{"formula": "WNi3", "sg": "Pm-3n, cubic", "xc": "DFT-PBEsol", "bulk modulus [GPa]": 270}
{"formula": "TlGa4AlP6", "sg": "P3m1, trigonal", "xc": "HISS", "bulk modulus [GPa]": 90}
{"formula": "PbZn3S2Se2", "sg": "Cmm2, orthorhombic", "xc": "PET-OMat-S (machine-learned potential)", "bulk modulus [GPa]": 41}
{"formula": "BaCaMg2Au4Sn2", "sg": "C222, orthorhombic", "xc": "DFT-PBEsol", "bulk modulus [GPa]": 67}
{"formula": "BeCdHgSe3", "sg": "Cm", "xc": "PET-OMAD-S+D3(BJ) (machine-learned potential)", "bulk modulus [GPa]": 62}
{"formula": "Ga2AlN2As", "sg": "Imm2, orthorhombic", "xc": "DFT-PBEsol", "bulk modulus [GPa]": 128}
{"formula": "LaAg5", "sg": "F-43m, cubic", "xc": "hybrid DFT (HSE06)", "bulk modulus [GPa]": 75}
{"formula": "LiAgB2Te4", "sg": "I-4, tetragonal", "xc": "DFT-PBEsol", "bulk modulus [GPa]": 55}
{"formula": "KSeO2H", "sg": "P2_1/m, monoclinic", "xc": "DFT (r2SCAN)", "bulk modulus [GPa]": 19}
{"formula": "SrPbCdO2Br2", "sg": "Cm, monoclinic", "xc": "DFT-PBEsol", "bulk modulus [GPa]": 40}
{"formula": "Cs2Li4LaAcAs4", "sg": "C2/m, monoclinic", "xc": "DFT-PBEsol", "bulk modulus [GPa]": 31}
{"formula": "BaSrZn4", "sg": "Immm, orthorhombic", "xc": "PET-OMat-S (machine-learned potential)", "bulk modulus [GPa]": 30}
{"formula": "Cd2Sn3O8", "sg": "C2/m, monoclinic", "xc": "SevenNet-0 (machine-learned potential)", "bulk modulus [GPa]": 99}
{"formula": "SrCu2Se2", "sg": "I4/mmm, tetragonal", "xc": "PET-MAD-S 1.6 (machine-learned potential)", "bulk modulus [GPa]": 64}
{"formula": "Sc4PS4", "sg": "I4/m, tetragonal", "xc": "DFT-PBEsol", "bulk modulus [GPa]": 81}
{"formula": "Nb2AuC", "sg": "P63/mmc", "xc": "DFT-PBEsol", "bulk modulus [GPa]": 213}